Simulation summary

MgMnCl2Br2 [C2/m, #12]
functional: r²SCAN0
net magnetic moment: 0.83 μB per atom

CuCo [P6_3/mmc, #194], +1% biaxial strain in the (0001) plane
functional: AM05
net magnetic moment: 0.76 μB per atom